Y3ScO6 (Ia-3), Mg on Sc's site by HSE06 hybrid DFT -> (+1/-1) CTL above the VBM 0.79 eV, (+1/-1) CTL below the CBM 4.58 eV
Bi<sub>2</sub>Si<sub>3</sub>O<sub>9</sub> (P6<sub>3</sub>/m, #176), Bi<sub>i</sub> center by r2SCAN with HSE06 band edges (remark: further charges may be stable) -> zero-phonon line (ZPL) for hole capture at q = +2 2.61 eV, lattice reorganization energy λ (h⁺ capture, initial q = +2) 1.33 eV, free-to-bound emission peak (radiative hole capture, initial q = +2) 1.28 eV, emission FWHM at 300 K for hole capture in charge state +2 0.73 eV
Ba<sub>2</sub>V<sub>3</sub>O<sub>9</sub> (P2<sub>1</sub>, #4), (10-1) face, O (out of BaO) termination above Ba (out of BaO) and O, from the bulk band edges by r2SCAN meta-GGA -> valence band maximum below the vacuum level 4.78 eV
Rb<sub>2</sub>Zn<sub>2</sub>AsP (P-6m2, #187), Gd<sub>Zn</sub> center, site 1c at 1/3 2/3 0, in the growth that favours it most by r2SCAN+rVV10 with HSE06 band edges (remark: further charges may be stable) -> ΔE<sub>f</sub>(q = +1) with the Fermi energy at the VBM 1.74 eV, ΔE<sub>f</sub>(q = 0) with the Fermi energy at the VBM 2.50 eV, ΔE<sub>f</sub>(q = -1) with the Fermi energy at the VBM 4.30 eV